DFT results

ωB97M-V//ωB97X-D3(BJ) gives gaseous SnF3(NHMe2) (name: (dimethylamine)trifluorotin) (remark: not checked against measurements) an IE_ad of 7.38 eV.
B2GP-PLYP-D3(BJ)//ωB97X-D3(BJ) predicts that the gas-phase dissociative ionization e⁻ + Zn(OH)(acac) → Zn(acac) + OH⁺ + 2 e⁻ (acac: acetylacetonato) (remark: not checked against measurements) has a thermochemical threshold at 0 K of 17.12 eV.